crystal	symmetry	functional	result
Sc2AsS	P63/mmc	DFT-r2SCAN	stiffness coefficient c11 166 GPa; stiffness coefficient c12 51.9 GPa; stiffness coefficient c13 60.5 GPa; stiffness coefficient c33 187 GPa; stiffness coefficient c44 73.2 GPa
Mo2O5	Pmmn	r²SCAN+U+rVV10	stiffness coefficient c11 281 GPa; stiffness coefficient c12 97.7 GPa; stiffness coefficient c13 65.0 GPa; stiffness coefficient c22 270 GPa; stiffness coefficient c23 90.6 GPa; stiffness coefficient c33 137 GPa
Sc3GeN	Cmcm	DFT-r2SCAN	stiffness coefficient c11 211 GPa; stiffness coefficient c12 63.9 GPa; stiffness coefficient c13 71.1 GPa; stiffness coefficient c22 174 GPa; stiffness coefficient c23 71.2 GPa; stiffness coefficient c33 245 GPa
C8H14O12Zn	P-1	r²SCAN+rVV10	stiffness coefficient c44 12.3 GPa; stiffness coefficient c55 9.8 GPa; stiffness coefficient c66 9.0 GPa; stiffness coefficient c14 1.1 GPa; stiffness coefficient c15 -2.0 GPa; stiffness coefficient c16 2.9 GPa
TiVInC	P63mc	DFT-r2SCAN	stiffness coefficient c11 275 GPa; stiffness coefficient c12 49.1 GPa; stiffness coefficient c13 89.9 GPa; stiffness coefficient c33 260 GPa; stiffness coefficient c44 105 GPa
AsTeS2	P1	r²SCAN+rVV10	stiffness coefficient c11 13.6 GPa; stiffness coefficient c12 1.6 GPa; stiffness coefficient c13 1.2 GPa; stiffness coefficient c22 31.8 GPa; stiffness coefficient c23 2.7 GPa; stiffness coefficient c33 26.7 GPa
Y2IrGa3	Cm	DFT-r2SCAN	stiffness coefficient c46 13.5 GPa
Co5RhIr4	P-1	DFT-r2SCAN	stiffness coefficient c24 -27.3 GPa; stiffness coefficient c25 26.7 GPa; stiffness coefficient c26 37.0 GPa; stiffness coefficient c34 6.1 GPa; stiffness coefficient c35 -57.7 GPa; stiffness coefficient c36 14.9 GPa